Simulation summary

Within RPBE, the (10-11) surface plane of strontium iridium oxide (SrIr₂O₆) (space group P-31m, No. 162) (slab: large) is found to have a RPBE ΔE_ads(*O) of 1.54 eV.
tetragonal BaCu₂S₂ was studied in r²SCAN+rVV10, where its K_0 equals 77 GPa.
Within the study of a defect (r²SCAN, against HSE06's band edges), a Zn interstitial defect in CuGe₁₂P₃Si₁₆ (space group P1, No. 1) is found to have a defect formation enthalpy at mid-gap E_F under the growth conditions most favourable to the defect of 1.44 eV and an interstitial formation energy at mid-gap (elemental reference) of 0.86 eV.
rubidium tin bromide (Rb₃SnBr₆) (space group R-3, No. 148) was studied in r2SCAN, where its K_0 equals 8 GPa.
Within r²SCAN+rVV10, strontium platinum antimonide (Sr₃PtSb₂) (space group Pnma, No. 62) is found to have a K_0 of 43 GPa.
Within HSE06, Tl2ThTe3 (space group C2/m) is found to have a calculated energy gap of 1.8 eV.
Within r2SCAN, the (10-17) surface plane of potassium copper selenide (KCu₄Se₂) (space group R-3m, No. 166) is found to have an E_vac − E_F of 3.8 eV.
Within r²SCANh, the neutral O vacancy in calcite-type BInO₃ (space group R-3c, No. 167) (μ_O at the O-rich limit) is found to have a defect formation enthalpy ΔH_f of 6.0 eV.
Ir2MnSi (space group I4/mmm) was studied in r2SCAN, where its net spin moment equals 0.0 μ_B/atom.
The (001) surface of FeRh2Cd (space group P4/mmm) was studied in r2SCAN, where its surface energy σ equals 1.6 J m⁻².
The (10-11) surface plane of AsSb₂Se (space group R-3m, No. 166) was studied in r²SCAN+rVV10, where its surface energy σ equals 0.2 J m⁻².
Within r2SCAN, the (10-10) surface plane of TbLu intermetallic (space group P-6m2, No. 187) is found to have a surface energy σ of 1.1 J m⁻².
Ba3Bi2Se6 (space group C2/m) was studied in HSE06, where its calculated direct band gap equals 1.28 eV and its calculated energy gap including spin-orbit interaction equals 0.87 eV.
Within r²SCAN+rVV10, averaged at 300 K, strontium lead oxide (Sr₂PbO₄) (space group Pbam, No. 55) is found to have an average hole effective mass of 3.39 mₑ.
The (010) surface of Pr2Rh5B4 (space group Fmmm) was studied in RPBE, where its RPBE ΔE_ads(*N) equals -1.17 eV.
Within r²SCAN+rVV10, cesium tantalum tungsten oxide (CsTaWO₆) (space group Imma, No. 74) is found to have a ρ of 7.09 g/cm3, an energy relative to the most stable decomposition products of 5 meV/atom and an atomization energy per atom of 6.58 eV/atom.
Ag2CoO5 (space group C2/c) was studied in r2SCAN, where its calculated energy gap equals 0.0 eV.
Within r2SCAN, the (211) surface plane of CsCl-type AuY is found to have an E_vac − E_F of 3.2 eV.
Within HSE06, scandium titanium nitride (Sc₄TiN₄) (space group R-3m, No. 166) is found to have a calculated energy gap of 0.0 eV.
scandium carbide (Sc₂C) (space group P-3m1, No. 164) was studied in r2SCAN, where its ρ equals 3.13 g/cm3, its energy relative to the most stable decomposition products equals 26 meV/atom, its atomization energy per atom equals 5.77 eV/atom and its density of states at the Fermi level equals 0.44 per eV per atom.
Within r2SCAN, HfTi₆Sn₄ intermetallic (space group R-3m, No. 166) is found to have a mean atomic volume of 19 Å^3/atom.
Within HSE06, calcium beryllium selenide (CaBeSe₂) (space group I-42d, No. 122) is found to have a calculated direct band gap of 3.29 eV, a calculated energy gap including spin-orbit interaction of 3.26 eV, a ρ of 3.88 g/cm3 and an energy relative to the most stable decomposition products of 187 meV/atom.
Ni₃O₈SbZn₂ (space group C2/m, No. 12) was studied in HSE06, where its net spin moment equals 0.0 μ_B/atom.
Within r²SCAN+rVV10, zirconium niobium telluride (Zr₄NbTe₄) (space group I4/m, No. 87) is found to have an elastic shear modulus of 32 GPa and a modulus of elasticity of 84 GPa.
titanium silver nitride (Ti₄AgN₂) (space group Cmcm, No. 63) was studied in r2SCAN, where its net spin moment equals 0.0 μ_B/atom.
cadmium beryllium selenide (CdBe₂Se₃) (space group Fdd2, No. 43) was studied in r²SCAN+rVV10, where its ρ equals 5.00 g/cm3, its energy relative to the most stable decomposition products equals 46 meV/atom and its atomization energy per atom equals 3.69 eV/atom.
Within r2SCAN, Mo6Fe7 (space group R-3m) is found to have a K_0 of 188 GPa.
B₂BaHfO₆ (space group R-3, No. 148) was studied in r2SCAN, where its K_0 equals 100 GPa.
Within r²SCAN+rVV10, AgMo₂O₈Sb (space group C2/m, No. 12) is found to have a mean atomic volume of 13 Å^3/atom.
Within r2SCAN, the (0001) surface plane of Er₅Pt₃ intermetallic (space group P6₃/mcm, No. 193) is found to have a surface energy σ of 1.0 J m⁻².
The (100) surface plane of La₅Pb₄ intermetallic (space group Pnma, No. 62) was studied in r²SCAN+rVV10, where its E_vac − E_F equals 2.8 eV.
hafnium zirconium nitride (Hf₂ZrN) (space group R-3m, No. 166) was studied in r2SCAN, where its mean atomic volume equals 17 Å^3/atom.